First-principles data

Crystal & Space group & System & Functional & Remark & Ionisation energy [eV] \\
\hline
InAlBP3 & Imm2 & (010) surface, 9.2 Å film & HSEsol & - & 5.06 \\
Mo2 Se3 Te3 W1 & - & free-standing 2D crystal & hybrid DFT (HSE06) & doubtful & 5.20 \\
monoclinic Nb1 O4 Y1 & #13 & (010) slab, 10.8 Å thick layer & DFT-LDA & - & 7.11 \\
trigonal Al1 Ga3 P1 Sb3 & #156 & (11-20) slab, 10.5 Å thick layer & DFT-LDA & - & 4.87 \\
monoclinic Pb7 Se6 Te1 & #12 & (100) slab, 13.6 Å thick layer & MVS & - & 4.63 \\
Hf1 S8 Sn2 Zr1 & - & (100)-cut slab, roughly 12 Å in thickness, outermost S sites occupied by Te & DFT (r2SCAN) & - & 5.39 \\
orthorhombic O4 Ti1 W1 & #26 & (110) slab, 7.2 Å thick layer & r2SCAN+rVV10 & - & 4.77 \\
ordered WS1.4Se0.6 & - & free-standing 2D crystal & TASK & doubtful & 5.47 \\
tetragonal ordered Cd0.5Hg0.5Te & #122 & (110) slab, 9.2 Å thick layer & HISS & - & 5.78 \\
Ba2Se3 & I41md & (110) surface, 6.4 Å film & HISS+SOC & - & 4.77 \\
CaC2-type BaO2 & - & (100) slab, 15.1 Å thick layer & DFT (r2SCAN) & - & 3.68 \\
BaPb2C2O6F2 & R-3m & sheet, 1 layer & r2SCAN+rVV10 & - & 5.57 \\
rhombohedral Mg1 P1 Se3 & #148 & free-standing 2D crystal, thickness 1 layer & DFT-LDA & - & 6.12 \\
tetragonal ordered Mg0.2Cd0.8O & #82 & (100) slab, 11.8 Å thick layer & mTASK & - & 5.26 \\
perovskite NaCoF3 & - & (001) slab, 10.7 Å thick layer & DFT (PBEsol) & not the ground state & 4.44 \\
monoclinic Au1 Br4 Tl1 & #12 & free-standing 2D crystal, thickness of 3 layers & hybrid DFT (HSE06) & - & 7.26 \\